Crystal, Space group, Case, Theory, Remark, Result
KPbTlBr6, "P312, no. 149", -, DD-r2SCANH, -, computed E_gap 3.18 eV
CdSbCl, "P21/m, no. 11", -, optB88-vdW, -, lowest optical phonon frequency at Γ (imaginary shown as negative) 25.08 cm^-1
VSn2Se4Te2, "C2/m, no. 12", -, r2SCAN+SOC, not the ground state, net magnetic moment μ 0.20 μ_B/atom
ZnSnP2, P-4m2, at 8 GPa, DFT (PBEsol), without LO-TO splitting, highest phonon wavenumber at q = 0 (without LO–TO splitting) 374 cm^-1
CsGaGeSeS3, "P1, no. 1", -, DFT (r2SCAN), -, static dielectric constant ε0 10.3
weberite-type La3TaO7, Cmcm, +1% uniaxial strain along [100], DFT (r2SCAN), -, lowest optical phonon frequency at Γ (imaginary shown as negative) -30.91 cm^-1; average high-frequency dielectric constant 4.482; orientationally averaged refractive index in the long-wavelength limit 2.117
NiAs-type aluminum arsenide, -, -, hybrid DFT (HSE06), doubtful: it includes the strain energy of another functional's geometry, relative energy vs. the sphalerite-type polymorph 308.7 meV atom⁻¹
ReCoB2, "Amm2, no. 38", -, DFT (r2SCAN), -, lowest optical phonon frequency at Γ (imaginary shown as negative) 132.1 cm^-1